First-principles data

Calculations on a surface Ir atom (bonded to 9 Ir, and to Si of the adsorbate; 1.2 Å below the adsorbate-free surface's top heavy atom) beside reacted SiH3 (split into Si (on Ir and O), OH (with O from the slab, with no bond to the surface) and 2 × H (on Ir)) on (2×2)-O_fcc/Ir(111) at θ_O = 0.25 (coverage 0.98 per nm²) with r2SCAN+rVV10 (remark: other products may be lower) yield a min. Ir-Ir bond distance of 2.62 Å, a longest Ir–Ir bond length of 2.85 Å and an Ir–Si(ads) bond length of 2.27 Å.